DFT results

clean, distorted cubic TaN(100) surface, surface Ta atom (bonded to 5 N, and to P of the adsorbate; 0.6 Å below the adsorbate-free surface's top heavy atom) beside intact adsorbed PH3, coverage 0.65 per nm²
functional: r²SCAN ΔSCF on r²SCAN+rVV10 geometries
remark: its lab check passed, but had no case like this; the thin slab distorts; the surface is metastable, as it has a lower form; the slab is probably too thin, so it may be 0.4 eV off; its calibration, in a metal, may not carry over
Ta 4f7/2 core-level binding energy relative to EF (calibrated against one experimental peak): 23.80 eV

bare Ta(110), surface Ta atom (bonded to 10 Ta, and to O of the adsorbate; level with the adsorbate-free surface's top heavy atom; one of 2 alike) beside reacted EtOH (split into C2H5O (on Ta) and H (on Ta)), coverage 0.81 per nm²
functional: RPBE ΔSCF on r²SCAN+rVV10 geometries
remark: other products may be lower
Ta 4f7/2 core-level binding energy relative to EF (calibrated against one experimental peak): 22.02 eV
tantalum 4f7/2 core-electron binding energy shift (ΔCEBE) from the same level in the substrate: 0.46 eV

(101) surface of α-cristobalite SiO₂ with a single-silanol density of 4.9 nm⁻², Ta atom (bonded to 5 Cl, and to O of the surface) of intact adsorbed TaCl5, coverage 0.61 per nm²
functional: PBEsol ΔSCF on r²SCAN+rVV10 geometries
remark: its lab check passed, but had no case like this; its calibration, in a metal, may not carry over; less sure for a transition metal in a compound
Ta 4f7/2 BE (vs. E_vac of the adsorbate-free surface, one-point calibration to experiment): 32.37 eV